Crystal  Symmetry  Functional  Calculated least direct gap [eV]
H2Cl2O5  Cm  r²SCAN+D4  4.00